Computed values

We ran rVV10 on a neutral Se vacancy (site 2 of 2) in Mo2VSe2Te4 (P3m1) (36-atom cell, from the pure elements) and found that its formation energy is 1.47 eV.
We ran HSE06 on the neutral tin self-interstitial in Li2SnGeS4 (Cm, No. 8) (32-atom supercell, referenced to the pure elements) and found that its formation energy is 2.48 eV.
We ran r²SCAN on a neutral mercury vacancy in Sn2HgS3 (I4/mmm, No. 139) (30-atom supercell, referenced to the pure elements) and found that its formation energy is -0.25 eV.
We ran LDA on a neutral gallium vacancy (site 3 of 7) in Ga7As4Sb3 (Cm, No. 8) (28-atom supercell, referenced to the pure elements) (remark: doubtful: it includes the strain energy of another functional's geometry) and found that its formation energy is 2.82 eV.
When a neutral aluminum vacancy (12-fold site) in Ca2Ga2Al5 (P4/mmm, No. 123) (36-atom supercell, referenced to the pure elements) is calculated with rev-vdW-DF2 (remark: doubtful: it includes the strain energy of another functional's geometry), the formation energy is 0.48 eV.
When a neutral P interstitial in In2AlP3 (C222) (24-atom cell, from the pure elements) is calculated with MS2 (remark: doubtful: it includes the strain energy of another functional's geometry), the formation energy is 3.25 eV.
When a neutral cadmium vacancy (site 1 of 2) in MgCd2Zn3S6 (P3m1, No. 156) (48-atom supercell, referenced to the pure elements) is calculated with r²SCAN (remark: doubtful), the formation energy is 4.07 eV.
When a neutral iron vacancy (site 4 of 4) in MnFe9Co2 (P4/mmm, No. 123) (24-atom supercell, referenced to the pure elements) is calculated with PBEsol, the formation energy is 2.43 eV.
When a neutral gallium vacancy (site 2 of 7) in Ga7As6Sb (Cm, No. 8) (42-atom supercell, referenced to the pure elements) is calculated with PBEsol, the formation energy is 2.95 eV.
We ran r²SCAN on a neutral sulfur vacancy in HgS (P4_2/mnm, No. 136) (32-atom host supercell, Hg-rich regime) and found that its formation energy is 0.88 eV.
When neutral lithium at an interstitial site in Sr2ScRuO6 (R-3, No. 148) (30-atom supercell, referenced to the pure elements) is calculated with r²SCAN (remark: not the ground state), the formation energy is -0.32 eV.
When a neutral Ti-on-Nb antisite (next to 8 Nb) in TiTa2Nb5 (I4/mmm) (32-atom cell, from the pure elements) is calculated with r²SCAN+rVV10+SOC (remark: doubtful: it includes the strain energy of another functional's geometry), the formation energy is 0.24 eV.